Calculated properties

HSE06 gives Ga2AsSb [P3m1] (at 6 GPa) a calculated direct gap Eg,dir of 0.342 eV. In experiments on GaAs0.5Sb0.5 (alloy, F-43m) at ambient pressure, the band gap is 0.81 eV.
CAM-B3LYP predicts that ZnNaSO4F [No. 15] has a calculated direct gap Eg,dir of 9.938 eV.
HSE06 gives Zn2Ba2OSe2F2 [No. 139] a calculated direct gap Eg,dir of 2.979 eV.
M08-SO predicts that antifluorite dicalcium stannide has a calculated direct gap Eg,dir of 2.985 eV. In experiments on Ca2Sn (Pnma), the band gap is 0.9 eV (298 K).
GW (G0W0@r²SCAN) gives RuLaNaH6 [No. 216] a calculated direct gap Eg,dir of 3.802 eV.
HSE06 gives zirconium germanate [No. 141] ((001) biaxial strain, ε∥ = +1%, ε⊥ = 0) a calculated direct gap Eg,dir of 6.206 eV.
HSE06+D3 predicts that Sc2Mg2S2Se3 [No. 164] (in the Mg2Ga2S2Se3 lattice) has a calculated direct gap Eg,dir of 2.458 eV.
DD-RSH-CAM gives ordered Cs0.5Rb0.5NaSe [No. 99] a calculated direct gap Eg,dir of 3.994 eV.